DFT results

DFT-r2SCAN gives interstitial H in MnCo3 (space group Fm-3m) a binding energy of a single interstitial H atom of -0.51 eV, a ΔV_rel(H_i) of 2.9 Å^3, a change in total magnetic moment of the cell on adding one H atom of -0.33 Bohr magnetons and a total moment difference M_tot(host) − M_tot(host + one H atom) of 0.33 Bohr magnetons. r2SCAN+rVV10 gives MgTl4Te3 (space group I4/mcm) a net magnetization of 0.00 μ_B/atom. HSEsol predicts that Th2N2Te (space group I4/mmm) has a net magnetization of 0.00 μ_B/atom. r2SCAN+rVV10 gives the (010) facet of TcCd8Hg3Te8Se4 (space group Cm) a surface energy of 0.34 J/m^2. r2SCAN+rVV10 predicts that the (10-11) facet of SnSrSe2 (space group R-3m) has a surface energy of 0.46 J/m^2. DFT-r2SCAN predicts that Ta2NaN3 (space group R3m) has a mean atomic volume of 11.5 Å^3/atom. DFT-r2SCAN gives AuLi5O4 (space group I-4) a calculated E_g (direct) of 2.78 eV. DFT-r2SCAN predicts that Li7Sr4CuSi4O16 (space group P-4) has a bulk modulus K of 99 GPa.